Calculated properties

r²SCAN+D3(BJ) run on trigonal Mo2 S1 Se3 (P3m1, trigonal), As-on-Se substitution (AsSe) (site 2 of 3), dopant: As, 16.7% finished: lattice constant a = 3.261 Å, lattice constant c = 12.77 Å, mean distance from the doped site to its 3 nearest neighbours = 2.540 Å, change in volume per atom = -0.868 %
DFT (r2SCAN) run on trigonal Cd8 Se3 Te5 (P3m1, trigonal), I-on-Te substitution (ITe) (site 1 of 5), dopant: I, 6.67% finished: lattice constant a = 4.554 Å, lattice constant c = 29.59 Å, mean distance from the doped site to its 4 nearest neighbours = 3.075 Å, change in volume per atom = 1.193 %
DFT (r2SCAN) run on RhPt5Pd4 (P4/mmm) finished: lattice constant a = 2.762 Å, lattice constant c = 19.60 Å, density = 16.70 g/cm³, mean distance to the nearest neighbour = 2.749 Å, shortest distance between two atoms = 2.717 Å
hybrid DFT (HSE06) run on monoclinic Mg3 Se4 Te4 Zn5 (Pm, monoclinic) finished: lattice constant a = 10.14 Å, lattice constant b = 4.265 Å, lattice constant c = 10.15 Å
rev-vdW-DF2 run on TaW3Se8 (P-6m2) finished: lattice constant a = 3.339 Å, lattice constant c = 26.04 Å
DFT (r2SCAN) run on rhombohedral Al4 As1 In3 Sb6 (R3m, rhombohedral) finished: lattice constant a = 4.436 Å, lattice constant c = 76.16 Å
DFT (r2SCAN) run on LaCuO3 (R-3c), Mn substituting for Cu, 1 in 8 finished: lattice constant a = 5.500 Å, lattice constant c = 13.19 Å, mean distance from the doped site to its 6 nearest neighbours = 1.901 Å, change in volume per atom = 0.545 %
DFT (r2SCAN) run on HfZrIr4Zn2 (P4/mmm), Ti substituting for Zr, 1 in 4 finished: lattice constant a = 4.427 Å, lattice constant c = 6.256 Å, mean distance from the doped site to its 8 nearest neighbours = 2.651 Å, change in volume per atom = -1.280 %
hybrid DFT (HSE06) run on Ag2CdSiS4 (Pmn21), Pt substituting for Cd, 1 in 4 finished: lattice constant a = 7.737 Å, lattice constant b = 6.920 Å, lattice constant c = 6.656 Å, mean distance from the doped site to its 4 nearest neighbours = 2.527 Å, change in volume per atom = -1.083 %
DFT (r2SCAN) run on CaPd2Sb (Pnma), Sr substituting for Ca, 1 in 8 finished: lattice constant a = 7.676 Å, lattice constant b = 7.191 Å, lattice constant c = 6.159 Å, mean distance from the doped site to its 11 nearest neighbours = 3.302 Å, change in volume per atom = 0.913 %
DFT (r2SCAN) run on rhombohedral Ba₂BiTaO₆, Cs-on-Ba substitution (CsBa), 1/8 substitution finished: lattice constant a = 6.089 Å, lattice constant c = 14.77 Å, mean distance from the doped site to its 3 nearest neighbours = 3.056 Å, change in volume per atom = 0.186 %
DFT (r2SCAN) run on orthorhombic Al6 Ta5 (Cmmm, orthorhombic) finished: lattice constant a = 4.438 Å, lattice constant b = 28.54 Å, lattice constant c = 2.851 Å, density = 9.810 g/cm³, mean distance to the nearest neighbour = 2.650 Å, mean distance from Ta to its 13 nearest neighbours = 2.920 Å